Calculated properties

An O atom (bonded to 2 Ga and 1 Zn at 1.84 to 1.95 Å) in amorphous InGaZnO4 of low density (5.24 g/cm³) (defect-free, quenched sample 3) was studied in DFT (r2SCAN) (remark: such values missed their lab check; a learned potential made the glass), where its ¹⁷O C_Q equals 5.53 MHz and its electric field gradient asymmetry parameter equals 0.65.